First-principles data

[PBEsol ΔSCF on r2SCAN+rVV10 geometries] clean monoclinic ZrO2(-111) surface, surface Zr atom (bonded to 7 O, and to F of the adsorbate; 1.6 Å below the adsorbate-free surface's top heavy atom) beside reacted SiF4 (split into F3Si (on O and Zr) and F (on Zr)), coverage = 0.75/nm2 (remark: its lab check passed, but had no case like this; its calibration, in a metal, may not carry over; other products may be lower; less sure for a transition metal in a compound): Zr 3d5/2 BE (vs. E_vac of the adsorbate-free surface, one-point calibration to experiment) = 186.67 eV